Computed values

According to r²SCAN+rVV10, the reaction AlCl2* → AlCl* + Cl* (decomposition of an adsorbed fragment; the group's Cl moves to a surface Si atom that is two bonds from its site, and its Al atom bonds to a surface Si atom that is bonded to its site) at the two atoms of one dimer (Si-AlCl2 and Si-Cl) on Si0.5Ge0.5(001)-(2×1) at the Si in-plane lattice parameter (ε = −2.0%), otherwise clean (2.36 nm² cell) (remark: one random arrangement of the alloy; the surface rearranged as it relaxed) has a length of the new Cl-Si bond in the product of 2.12 Å and a Al-Si distance in the product between the atoms that were meant to bond of 3.02 Å.
At the DD-r²SCAN level, Li on Al's site in alpha-Al2O3 [R-3c] (net spin 2 μB at charge +2 and 1 μB at charge +1) (remark: such values missed their lab check) shows a relaxation energy (charge +2, from the geometry of charge +1) of 1.49 eV, a Huang Rhys factor (charge +2, from the geometry of charge +1) of 22, an effective phonon energy (charge +2, along the +2/+1 configuration coordinate) of 60 meV, a relaxation energy (charge +1, from the geometry of charge +2) of 1.73 eV, a Huang Rhys factor (charge +1, from the geometry of charge +2) of 24 and an effective phonon energy (charge +1, along the +2/+1 configuration coordinate) of 67 meV.
According to r²SCAN, interfacial Mo in the Rh(111)/N-TiN(111) coincidence interface (N-terminated TiN) (one solute atom per 1.00 nm², matched at 16:13 surface cells, rotated by 13.9°, TiN strained by -0.4% and -0.4%) (remark: not checked against measurements; an idealized interface, with no sites tried inside the TiN; the host has moments that may be an artifact) has a free-surface segregation energy from a substitutional site in bulk Rh (negative if bound) (solute on the TiN fracture surface) of 0.37 eV.
According to a mean-field microkinetic model on rev-vdW-DF2 (worse than guessing on published processes), thermal ALD of NiSi on Ni/Si-terminated NiSi(111) from Ni(EtCp)2, then SiH2Cl2 (doses: 10 Pa for 2 s then 100 Pa for 10 s, with 5 s purges) (remark: this model missed its lab check; growth from the precursor alone may be false; the model has no sink for the precursor's carbon, so any that stays limits growth; unlimited, CVD-like growth from an endless supply of gas, off the film's composition, with solid C favoured) has a net Ni growth per cycle (400 °C) of 3.0 atoms/nm² and a net Si growth per cycle (400 °C) of 0.00 atoms/nm².
According to PBE0-D3(BJ)/SMD//B3LYP-D4, HF2⁻ attack on the Si-C bond of SiH-CH2 at one corner of cage Si4(CH2)6, the remaining corners capped with H, in water (cluster model of SiC) (3 further explicit waters, etchant at 1 mol/L, direct path with no adduct) (remark: this method missed its lab check; the change with temperature is unreliable) has a log10 of the Eyring rate per bond in s⁻¹ (80 °C, 1 mol/L of etchant) of -13.3.
According to B3LYP-D4/C-PCM, the aqueous oxidation of the Si-Si bond of SiH(SiH3)(OH)-SiH3 (a cluster model of silicon) by H2O2 with F⁻ (3 further explicit waters, etchant at 1 mol/L, its parts already together, multistep oxidation) (remark: this method missed its lab check) has a Gibbs energy rise at 25 °C (between the two points that set ωB97M-V's barrier) of 67.4 kJ/mol.
According to GGA-PBEsol, polar o-HfO2 with 6.25% of the cations replaced by Y and 1.56% of the O sites left vacant as compensation ((111) film at -3% biaxial strain, one quasi-random Hf30Y2O63 cell, uniform polarization reversal through the tetragonal structure) (remark: not checked against measurements) has a switching barrier of 37.1 meV per formula unit, an energy of the reversed state relative to the start, with the dopants left in place of 18.7 meV per formula unit and a spontaneous polarization (half the charge switched along c) of 52.8 μC/cm².
At the r²SCAN+rVV10 level, the reaction O-H* + AlCl3 → O-AlCl2* + HCl (first ligand exchange) on hydroxylated m-ZrO2(001), OH_br density = 7.5 nm⁻² (br = bridging) (1.07 nm² cell) (remark: this method missed its lab check on barriers; a higher saddle may lie on the way; a lower path may exist) shows an activation barrier (from the adsorbed state) of 0.98 eV, a transition-state energy (relative to the separated reactants) of -1.85 eV, a reverse barrier (from an intermediate) of 1.05 eV and an overall barrier (largest rise from any state to a later one, desorption included) of 0.98 eV.